CaMo2Ge2C in P4/mmm | DFT-r2SCAN | length of lattice vector a: 4.196 angstrom | cell length c: 5.655 angstrom
PdNF in #2, O_{F}, 1/12 substitution | DFT-PBEsol | length of lattice vector a: 3.025 angstrom | lattice constant b: 5.003 angstrom | cell length c: 5.603 angstrom | average nearest-neighbor distance at the doped site: 1.955 angstrom | lattice volume change on a per-atom basis: -1.010 %